Computed values

Q: What does HISS give for Mg2Sn2P3As (C2) (+2.25% biaxial strain in the (001) plane)?
A: The lowest optical-branch frequency at the BZ center (negative for an imaginary mode) is 91.19 1/cm.

Q: What does PET-MAD-S 1.6 (machine-learned potential) give for La₂Cu₄Zn₂GaSn (C222, orthorhombic)?
A: The lowest optical-branch frequency at the BZ center (negative for an imaginary mode) is 59.29 1/cm.

Task: estimate the r2SCAN+D3(BJ) result for Na₂CdSiSe₄ (I-42m, tetragonal).
Answer: lowest optical-branch frequency at the BZ center (negative for an imaginary mode) 57.51 1/cm, direction-averaged optical dielectric constant 5.588, direction-averaged n(0) 2.364 and birefringence (n_e − n_o) 0.312

Task: estimate the PBEsol result for K₂YInO₄ (P2/m, monoclinic).
Answer: lowest optical-branch frequency at the BZ center (negative for an imaginary mode) 104.8 1/cm, direction-averaged optical dielectric constant 3.830 and direction-averaged n(0) 1.957

Task: estimate the r2SCAN result for ZrNi₂P₂ (I4/mmm, tetragonal) (+1% biaxial strain in the (100) plane).
Answer: lowest optical-branch frequency at the BZ center (negative for an imaginary mode) 143.2 1/cm

Q: What does r2SCAN give for ordered SrZn₀.₅Cd₁.₅GaSi (C2, monoclinic)?
A: The lowest optical-branch frequency at the BZ center (negative for an imaginary mode) is 69.76 1/cm.

Task: estimate the r2SCAN result for CrMn₂Ga (Fm-3m, cubic) (remark: doubtful: the run may have ended in a false, metastable or unconverged electronic or spin state).
Answer: lowest optical-branch frequency at the BZ center (negative for an imaginary mode) 158.3 1/cm

Q: What does PET-OMat-S (machine-learned potential) give for Pb4SSe3 (P4/mmm)?
A: The lowest optical-branch frequency at the BZ center (negative for an imaginary mode) is -42.75 1/cm.